Simulation summary

At the DFT-r2SCAN level, Ba5Re3O15F in P63cm shows an E_above_hull of 0.0 meV atom⁻¹, a cohesive energy E_c of 5.82 eV/atom, a volumetric mass density of 6.21 g cm⁻³ and a formation enthalpy with spin-orbit coupling of -2.630 eV/atom.

At the r2SCAN+U level, the iron ruthenium oxide FeRu2O6 in P4_2/mnm shows an interband ε_2 at 3 eV of 8.2 and an interband ε_2 at 5 eV of 5.2.

According to DFT-r2SCAN, I3Na7O2 in I4/mmm has a calculated smallest valence-to-conduction band separation at the same k-point of 2.91 eV and a calculated E_gap with SO coupling of 2.88 eV.

According to DFT-r2SCAN, intermetallic CaPd8Cu4 in I4/mmm has an unscreened plasma energy of the conduction electrons of 3.80 eV, a lowest plasmon frequency of 7.45 eV, a LSPR quality factor −ε′/ε″ (λ = 633 nm) of 0.17, a solar absorptance at zero transmittance of 40 %, a VLT (10 nm film) of 25 % and a width of the hyperbolic frequency range of 0.00 eV.

At the DFT-r2SCAN level, Sr2Ag3In2 in Cmcm shows an interband ε_2 at 3 eV of 11 and an interband ε_2 at 5 eV of 3.1.

At the r2SCAN+rVV10 level, intermetallic Sr3Au in Cmcm shows a NN Sr–Au separation of 3.17 Å.

According to r2SCAN+rVV10, the rubidium yttrium plutonium sulfide Rb2Y2PuS6 in C2/m has a NN Pu–S separation of 2.69 Å, a NN Y–S separation of 2.74 Å and a NN Rb–S separation of 3.33 Å.

At the r2SCAN+rVV10 level, the rubidium lead neptunium chloride RbPbNpCl6 in P-31c shows a DOS effective mass m_d* of the conduction band of 21 m₀, a N_C (300 K) of 2.4e+21 cm⁻³, an energy of the next same-spin conduction band above the lowest conduction band of 0.00 eV, a spin splitting between the conduction band edges of 0.75 eV, a valence band DOS mass of 20 m₀ and a N_v at 300 K of 2.3e+21 cm⁻³.

According to r2SCAN+rVV10 shifted to the HSE06 gap, the yttrium bismuth chloride YBiCl6 in C2 has a refractive index n (λ → ∞) of 1.90, a high-frequency dielectric constant ε_∞ of 3.63, a 589 nm refractive index of 1.96, a long-wavelength Δn of 0.062, a birefringence (λ = 589 nm) of 0.070 and an Abbe number V_d of 23.

At the DFT-r2SCAN level, intermetallic Sc2CoIr in P4/mmm shows a plasma frequency ω_p of 4.00 eV, a r.m.s. Fermi speed of 6.44 ×10⁵ m/s, an interconnect figure of merit ρλ of 20.8 ×10⁻¹⁶ Ω m², an ω_p,min of 3.58 eV, a maximum Drude plasma frequency of 4.73 eV and a resistivity–mean free path product along the best axis of 15.9 ×10⁻¹⁶ Ω m².

At the r2SCAN+U level, the zinc chromium oxide ZnCr2O6 in C2/m shows an enthalpy of formation of -1.71 eV/atom.

At the DFT-r2SCAN level, intermetallic Mg6Ga5Sn in Cmmm shows an interband ε_2 at 3 eV of 14 and an interband ε_2 at 5 eV of 2.1.

At the r2SCAN+rVV10 level, the potassium scandium uranium sulfide K3Sc3US8 in R-3m shows a 3p orbital population per K atom (occupied states) of 6.0, a potassium 3p band centre (filled states only, valence band top at zero) of -14.21 eV, a 3d orbital population per Sc atom (occupied states) of 1.6, a 6d orbital population per U atom (occupied states) of 2.4, a 5f orbital population per U atom (occupied states) of 2.9 and a uranium 5f band centre (filled states only, valence band top at zero) of -0.75 eV.

At the DFT-r2SCAN level, the barium niobium oxide Ba9Nb10O30 in P-1 shows a 44 component of the elastic stiffness tensor in Voigt notation of 90.9 GPa, a 55 component of the elastic stiffness tensor in Voigt notation of 91.1 GPa, a 66 component of the elastic stiffness tensor in Voigt notation of 113 GPa, a 14 component of the elastic stiffness tensor in Voigt notation of 0.1 GPa, a 15 component of the elastic stiffness tensor in Voigt notation of 0.1 GPa and a 16 component of the elastic stiffness tensor in Voigt notation of 17.1 GPa.

According to r2SCAN+U, CeCu3Cr4O12 in Im-3 has an atomic volume of 9.7 Å³ per atom.

According to DFT-r2SCAN, Pd2CuZn9 in P-1 has a bulk modulus K of 115 GPa.